Computed values

[r2SCAN+rVV10] SnTeSe (C2/m), at 300 K: median v_g of heat-carrying phonons along the κ_max direction = 1.6 km s⁻¹, median lifetime of heat-carrying phonons along the direction of highest thermal conductivity = 8.2 ps